1. S2 Sn1 Te2 Zr1, Sb-on-S substitution (SbS) (next to 2 Sn and 1 Zr) in a sheet, 1 in 12: SevenNet-0 (machine-learned potential) substitutional energy 1.01 eV
2. (110) Cs2 F6 Ru1 Tl1 surface (Fm-3m), 13.0 Å film: r2SCAN max. atomic spin moment m_s 0.727 Bohr magnetons
3. Ag1 Mn1 Sn1 Te3, (001) film, about 9 Å thick (on the ordered crystal's own axes): PBEsol workfunction 4.75 eV
4. ordered In0.5Al0.5P0.75As0.25 (Cmm2): rMS-RPBEl calculated largest energy gap near the Fermi level 1.540 eV, calculated occupied-unoccupied gap 1.540 eV
5. Fe2Co3PtNi2 (Cmmm): r2SCAN atomic volume 11.7 Å3/atom
6. (010) Ni5 Ru1 surface (Pmmn), 3.7 Å film: HISS calculated band gap E_g 0.00 eV
7. ordered Cd0.75Zn0.25Te (Pm), In-on-Cd substitution (InCd) (site 1 of 3), 1 in 12: PET-OMat-S+D3(BJ) (machine-learned potential) substitutional energy 0.45 eV
8. LiFeTi2O6 (R3), neutral Li-on-Ti antisite (6-fold site), 40-atom cell, from the pure elements: OFR2 (remark: not the ground state; doubtful: it includes the strain energy of another functional's geometry) formation energy E_f 6.74 eV
9. C8 Si7 W1 (Pm), Ge-on-C substitution (GeC) (site 2 of 8), 1 in 16: PBEsol density of states within about 0.4 eV of the Fermi energy 0.200 states/eV per atom
10. (100) Ba2 H1 I1 O1 surface (C2/m), 18.2 Å film: r2SCAN ionization potential (IP) 4.72 eV
11. Cu1 Ru1 Zn2 (P4/mmm), neutral Zn vacancy (VZn), 32-atom cell: r2SCAN average outward breathing displacement of the defect's nearest neighbours -0.043 Å, displacement d_max of the most displaced host atom 0.098 Å
12. O3 W1 (Pm-3m), Ir-on-W substitution (IrW), 1 in 8: LDA (remark: doubtful: the moment doesn't fit the electron count, so bands are partly filled on this k-mesh) calculated occupied-unoccupied gap 0.000 eV
13. NbCo4Ag (F-43m), neutral O interstitial, 24-atom cell, from the pure elements: PBEsol formation energy E_f -0.47 eV
14. Mg1 Pd9 Ta2 (P4/mmm), Sc-on-Ta substitution (ScTa), 1 in 8: PBEsol (remark: doubtful) density of states within about 0.4 eV of the Fermi energy 0.210 states/eV per atom
15. (0001) Al3 Co1 surface (P6_3/mmc), 7.5 Å film: MEAM (force field) surface energy 1.34 J m-2
16. Mo1 O4 Zn1, Li-on-Zn substitution (LiZn) in a sheet, 1 in 6: r2SCAN (remark: doubtful) total magnetization of the cell 1 Bohr magnetons
17. C2 N5 Nb6 W1 (P1), neutral C on the N site (CN) (site 2 of 5), 28-atom cell, from the pure elements: MACE-MPA-0 (machine-learned potential) formation energy E_f 1.37 eV
18. K3AgF4 (P63/mmc): PET-MAD-S 1.6 (machine-learned potential) (remark: doubtful: the cell and its end members may not have kept one structure) ΔE_mix vs. P63/mmc AgF and P63/mmc KF 40.12 meV atom⁻¹
19. (110) In1 Zn1 Zr2 surface (P4/mmm), 4.3 Å film: r2SCAN+D3(BJ) surface energy 1.71 J m-2
20. Ba3IrC3N3 (P63/m), (0001) surface, 5.7 Å film: LDA calculated band gap E_g 0.53 eV
21. Rh1 Si3 Y3 (P-1), Ag-on-Rh substitution (AgRh), 1 in 4: SOGGA11 substitutional energy 1.74 eV
22. (11-20) Ba1 Bi2 Li4 surface (R-3m), 12.1 Å film: HSE06 calculated min. direct gap 1.107 eV
23. Nb5Se4 (I4/m): r2SCAN length of lattice vector a 9.938 Å, c 3.454 Å; vs experiment: a = 9.868, c = 3.447 Å (Ti5Te4 type, single crystal, single-crystal X-ray diffraction)
24. In1 Nb6 Ru1 (Pm-3), neutral Ru vacancy (VRu), 32-atom cell: MS-B86bl density of states within about 0.4 eV of the Fermi energy 0.903 states/eV per atom